Simulation summary

Within PBEsol, Rb4GaVF12 (space group P-3m1, no. 164) (uniaxially strained by +3% along [0001]) is found to have an ε(0) of 7.3. Within PBE, SrCaF4 (space group P4/mmm, no. 123) is found to have an ε(0) of 8.4.